First-principles data

At the DFT (r2SCAN) level, SrMgIn2 in P4/mmm shows a formation energy from the elements of -0.4 eV atom⁻¹.

According to r2SCAN+SOC, Na3Mg2TaO6 in C2/m has a spin splitting of the valence band of 0.00 meV, a valence-band linear Rashba/Dresselhaus spin-splitting coefficient of 0.00 eV Å, a conduction-electron spin splitting of 0.00 meV and a conduction band spin splitting parameter αc of 0.00 eV Å.

According to DFT (r2SCAN), Mg6ZnIn5 in P2/m has a Drude plasma frequency of 8.07 eV, a √⟨v_F²⟩ of 12.6 ×10⁵ m/s, a product of resistivity and mean free path of 10.1 ×10⁻¹⁶ Ω m², a ħω_p,min of 7.30 eV, an ωp,max of 8.64 eV and a ρλ product along the best axis of 9.12 ×10⁻¹⁶ Ω m².

According to DFT (r2SCAN), Ag2PdF6 in P4_2/mnm has a volume per atom of 15 Å3/atom.